Calculated properties

Within r²SCAN+rVV10, the etch step (*O)2SiF2 + CF3(g) → (*O)SiF2• + *OCF3 (CF3• breaking the Si-O back bond, from the O side; once the site has reacted with 1 HF) on a-SiO2 surface, F surface density 4.1 nm⁻² (1.45 nm² cell, Si site starting with 1.56 and 1.57 Å bonds to F and 1.60 and 1.60 Å bonds to O) (remark: one patch of a glass that a learned potential made; one site of one small amorphous model; the surface is metastable, as it has a lower form) is found to have an O-C separation at the saddle point (bond formed in the reaction) of 1.68 angstrom, a Si-O separation at the saddle point (bond broken in the reaction) of 1.99 angstrom and a lower bound on the imaginary frequency of the first-order saddle point of 549 cm^-1. Within r²SCAN ΔSCF on r²SCAN+rVV10 geometries, a surface Hf atom (bonded to 5 O and N, and to F of the adsorbate; 1.1 Å below the adsorbate-free surface's top heavy atom) beside reacted XeF2 (split into Xe (with no bond to the surface) and 2 × F (on Hf)) on HfO2(001) (monoclinic, aminated, 3.8 bridging NH2 + 3.8 bridging OH per nm²) (at a coverage of 0.95/nm²) (remark: its lab check passed, but had no case like this; the surface is metastable, as it has a lower form; its calibration, in a metal, may not carry over; other products may be lower; less sure for a transition metal in a compound) is found to have a Hf 4f7/2 binding energy (referenced to the vacuum level of the adsorbate-free surface, calibrated to one measured line) of 20.63 eV.